First-principles data

Ti (space group P63/mmc), S bound to a monovacancy; DFT (r2SCAN) (remark: not checked against measurements); common logarithm of the vacancy content per matrix atom that puts half of the S in S–vacancy complexes at 100 °C: -21.0; common logarithm of the vacancy content per matrix atom that puts half of the S in S–vacancy complexes at 400 °C: -12.2; common logarithm of the vacancy content per matrix atom that puts half of the S in S–vacancy complexes at 800 °C: -8.1
RhAl (space group Pm-3m), bound S–vacancy pair, with the vacancy on the Al site,; PBEsol on rescaled r2SCAN geometries (remark: not checked against measurements; the small cell strains the interstitial, raising its energy); common logarithm of the vacancy content per matrix atom that puts half of the S in S–vacancy complexes at 100 °C: -51.8; common logarithm of the vacancy content per matrix atom that puts half of the S in S–vacancy complexes at 400 °C: -29.1; common logarithm of the vacancy content per matrix atom that puts half of the S in S–vacancy complexes at 800 °C: -18.5
Ni2Si (space group Pnma), bound S–vacancy pair, with the vacancy on the Ni site,, the lowest of the inequivalent Ni sites; DFT (r2SCAN) (remark: not checked against measurements; the small cell strains the interstitial, raising its energy; includes the vacancy's move to another kind of site); common logarithm of the vacancy content per matrix atom that puts half of the S in S–vacancy complexes at 100 °C: -33.0; common logarithm of the vacancy content per matrix atom that puts half of the S in S–vacancy complexes at 400 °C: -18.5; common logarithm of the vacancy content per matrix atom that puts half of the S in S–vacancy complexes at 800 °C: -11.7